Computed values

Pb2Si3O8 [C2/m]; MACE-MPA-0 (machine-learned potential); min. optical phonon freq. at Γ (imag. as negative): 78.17 cm⁻¹
Hf$_4$ZrS$_6$Se$_4$ [P3m1, No. 156]; PET-OMat-S+D3(BJ) (machine-learned potential); min. optical phonon freq. at Γ (imag. as negative): 15.43 cm⁻¹
Ti$_5$Ir$_4$Al [P4/mmm, No. 123]; PET-OMat-S (machine-learned potential); min. optical phonon freq. at Γ (imag. as negative): 54.68 cm⁻¹
CdHg$_5$SSe$_5$ [P3m1, No. 156]; r²SCAN; min. optical phonon freq. at Γ (imag. as negative): 16.00 cm⁻¹
IrNiCu$_2$ [C2/m, No. 12]; GGA-PBEsol; min. optical phonon freq. at Γ (imag. as negative): 111.0 cm⁻¹
Ti$_2$MnRh$_2$AuGa$_2$ [P-4m2, No. 115]; PET-OMat-S (machine-learned potential); min. optical phonon freq. at Γ (imag. as negative): 88.47 cm⁻¹
FeCo$_3$Ni$_4$ [Immm, No. 71]; EAM (force field); min. optical phonon freq. at Γ (imag. as negative): 150.3 cm⁻¹
TiWAlC [P-6m2, No. 187]; PET-MAD-S 1.6 (machine-learned potential); min. optical phonon freq. at Γ (imag. as negative): 65.82 cm⁻¹
Fe$_2$Rh$_5$Pt [I4/mmm, No. 139]; PET-OMat-S (machine-learned potential); min. optical phonon freq. at Γ (imag. as negative): 83.16 cm⁻¹
K$_2$In [P6/mmm, No. 191]; PET-OMAD-S (machine-learned potential); min. optical phonon freq. at Γ (imag. as negative): 41.52 cm⁻¹
Eu$_2$InBi$_5$ [I4/mmm, No. 139]; GGA-PBEsol (remark: not the ground state); min. optical phonon freq. at Γ (imag. as negative): 38.28 cm⁻¹
Rb$_2$Na$_2$Ag$_2$SbP [Pm, No. 6]; PET-MAD-S 1.6+D3(BJ) (machine-learned potential); min. optical phonon freq. at Γ (imag. as negative): 58.75 cm⁻¹
ScMnGe [I4/mmm, No. 139]; SevenNet-l3i5 (machine-learned potential); min. optical phonon freq. at Γ (imag. as negative): 130.9 cm⁻¹
Au$_2$CoGeS$_4$ [Pmn2$_1$, No. 31]; PET-OMat-S (machine-learned potential) (remark: not the ground state; doubtful: it relaxed to a cell whose proportions differ from the given one's by over 8%); min. optical phonon freq. at Γ (imag. as negative): 28.78 cm⁻¹
Y$_3$Os$_2$Au [P4/mmm, No. 123]; GGA-PBEsol; min. optical phonon freq. at Γ (imag. as negative): 60.56 cm⁻¹
MgZnSSe [R3m, No. 160]; GGA-PBEsol; min. optical phonon freq. at Γ (imag. as negative): 66.59 cm⁻¹
SnS$_2$, 2D sheet, -1.2% in-plane biaxial strain; GGA-PBEsol; min. optical phonon freq. at Γ (imag. as negative): 194.1 cm⁻¹
La$_{10}$Ag$_8$ZnAu [I4/mmm, No. 139]; SevenNet-0 (machine-learned potential); min. optical phonon freq. at Γ (imag. as negative): 20.31 cm⁻¹
InAl$_2$ [P-3m1, No. 164], (0001) biaxial strain, ε = -1%; WC; min. optical phonon freq. at Γ (imag. as negative): 37.93 cm⁻¹
Ag$_3$CuIn$_2$ [Amm2, No. 38]; SevenNet-l3i5 (machine-learned potential); min. optical phonon freq. at Γ (imag. as negative): 43.26 cm⁻¹
Ni$_4$Sn$_3$Bi [Cm, No. 8]; SevenNet-0 (machine-learned potential); min. optical phonon freq. at Γ (imag. as negative): 65.59 cm⁻¹
TaNi$_7$ [P-6m2, No. 187]; EAM (force field); min. optical phonon freq. at Γ (imag. as negative): 117.9 cm⁻¹
Ti$_4$CoCu [P4/mmm, No. 123]; MACE-MPA-0 (machine-learned potential); min. optical phonon freq. at Γ (imag. as negative): 105.0 cm⁻¹
Y3Sc2AlN6 [Pmm2]; MACE-MPA-0 (machine-learned potential); min. optical phonon freq. at Γ (imag. as negative): -324.1 cm⁻¹
FePdSe$_4$ [P2$_1$/c, No. 14]; GGA-PBEsol; min. optical phonon freq. at Γ (imag. as negative): 85.18 cm⁻¹
Fe$_3$Al$_3$Si [R-3m, No. 166]; GGA-PBEsol; min. optical phonon freq. at Γ (imag. as negative): 67.39 cm⁻¹
Ir$_2$Pb$_5$ [C2/c, No. 15]; PET-OMat-S (machine-learned potential); min. optical phonon freq. at Γ (imag. as negative): 27.03 cm⁻¹
MoNi$_2$ [P6/mmm, No. 191]; MACE-MPA-0 (machine-learned potential); min. optical phonon freq. at Γ (imag. as negative): 109.9 cm⁻¹
CdHg$_3$S$_2$Te$_2$ [R3m, No. 160]; MACE-MPA-0 (machine-learned potential); min. optical phonon freq. at Γ (imag. as negative): 19.05 cm⁻¹
BaZn$_2$Si [Cmcm, No. 63]; HSE06; min. optical phonon freq. at Γ (imag. as negative): 45.61 cm⁻¹
Nb$_3$Ni$_2$AgAl$_{15}$ [Cm, No. 8]; SevenNet-0 (machine-learned potential); min. optical phonon freq. at Γ (imag. as negative): 38.36 cm⁻¹
MnFe$_3$Sn$_4$ [R3, No. 146]; PET-OMat-S (machine-learned potential); min. optical phonon freq. at Γ (imag. as negative): 68.46 cm⁻¹